Calculated properties

Crystal	Space group	System	Functional	Remark	Hole capture barrier E_b (classical, CCD, initial charge state q = -2) [eV]	Nonradiative hole capture barrier in the Marcus approximation, charge state -2 before capture [eV]
monoclinic HfO2	P21/c	vacancy of Hf, net spin 1 μB at charge -1 and 0 μB at charge -2, in a metastable form at charge -1	r2SCAN	one charge is never the lowest (negative U); the host also self-traps holes; from an extrapolated curve; such barriers missed their lab check, and real ones can be far lower	0.00	0.00